| Crystal | Symmetry | System | Theory | Remark | Result |
|---|---|---|---|---|---|
| Al in place of one Ta atom 4.0 Å below the Al-terminated Al3Ta(110) surface | - | - | rev-vdW-DF2 | - | Al height above the topmost atoms of the clean surface -3.27 angstrom; shift of Al from its lattice site 0.70 angstrom; interatomic distance between Al and the closest other Al 2.70 angstrom; Bader charge of the aluminum atom -0.12 e; maximum atomic displacement d$_{max}$ in the host 0.52 angstrom |
| hydrogen-covered germanium (111) surface | - | reaction SnCl4(g) + H* → SnCl3* + HCl(g) (exchange with a surface group; the two bonds swap partners) at a surface Ge atom, slab model with a 1.25 nm² lateral cell | transition-state theory on RPBE//r2SCAN+rVV10 | not checked against measurements; a lower path may exist | base-10 logarithm of the per-site rate (s⁻¹, per free site) of barrier crossing from the gas at 1 Torr and 300 °C -15.3; base-10 logarithm of the per-site rate (s⁻¹, per free site) of barrier crossing from the gas at 1 Torr and 400 °C -12.7; base-10 logarithm of the per-site rate (s⁻¹, per free site) of barrier crossing from the gas at 1 Torr and 500 °C -10.7 |
| H$_{2}$O on an a-Si$_{3}$N$_{4}$ slab with 4.3 F and 4.3 NH groups per nm² | - | molecular adsorption, coverage 0.86 nm⁻² | r2SCAN+rVV10 | one small patch, and a learned potential made the glass; the surface is metastable, as it has a lower form; at best metastable, as a reacted form is lower in r2SCAN+rVV10 | d$_{min}$(H···O) for N-H···O hydrogen bonds donated by the surface 1.86 angstrom; maximum adsorption-induced O–H bond length change 0.014 angstrom |
| bixbyite In2O3 | Ia-3 | interstitial O next to interstitial O, charge +1, spin 1/2, about C1 symmetry, nucleus: O with 1 O at 1.33 Å and 2 In at 2.23 to 2.28 Å, 1.33 Å from the atom with the most spin | HSE06 | - | ¹⁷O isotropic hyperfine coupling constant -31.6 MHz; uniaxial hyperfine constant b of the oxygen-17 nucleus (A∥ = a + 2b) -64.3 MHz; ¹⁷O quadrupole coupling constant -14.7 MHz; η 0.74; ∫(ρ↑ − ρ↓) dV over the atom's Voronoi cell 0.355 electrons; l = 0 projected spin population in the atom's PAW sphere 0.006 electrons |